Calculated properties

baddeleyite-type hafnia, W_Hf–S_O pair, charge -1, spin 3/2, on the O site with 3 Hf at a mean 2.08 Å, about C1 symmetry, nucleus: Hf with 6 O at 2.09 to 2.21 Å and 1 S at 2.40 Å, 4.39 Å from the atom with the most spin by PBEsol on HSE06 geometries → net spin on the atom (in its Voronoi cell) 0.032 electrons
ordered AlSb0.5As0.5 [P-4m2, tetragonal], Zn_i center, ordered phase of the alloy by DD-RSH-CAM (remark: a further charge may be stable; a lower state may be missing; this method missed its lab check) → highest stable charge 2 e, lowest stable charge 0.00 e